Hf2RuNiBi2 intermetallic (I-42d) by HSE → calculated smallest direct gap 0.970 eV, shear modulus (Hill average) 65.54 GPa, Young's modulus (Hill average) 169.1 GPa, elastic constant C11 229.5 GPa, elastic constant C12 86.05 GPa, elastic constant C13 86.81 GPa
cadmium scandium sulfide (CdSc2S4) (R-3m) by HSE06+D3 → density 3.683 g/cm³, mean distance to the nearest neighbour 2.568 Å, lattice constant a 3.756 Å, lattice constant c 36.60 Å, mean distance from the Sc site to its 6 nearest neighbours 2.611 Å
BaCdCu4O6 (Pmm2) by SevenNet-0 (machine-learned potential) → formation energy -1.0 eV per atom
IrRu7 intermetallic (Fm-3m) by r²SCAN → formation energy 0.1 eV per atom
LuOH (F-43m) by MACE-MPA-0 (machine-learned potential) → bulk modulus 136 GPa
AsCsK2O4 (I-42m) by r²SCAN → calculated smallest direct gap 4.223 eV
InAlAsSb (Pmmn) by MACE-MPA-0 (machine-learned potential) → formation energy 0.0 eV per atom
Pt6CuSb (P4/mmm), P4/mmm order with 67% unlike pairs by rev-vdW-DF2 (remark: doubtful) → density of states within about 0.4 eV of the Fermi level 0.736 states/eV per atom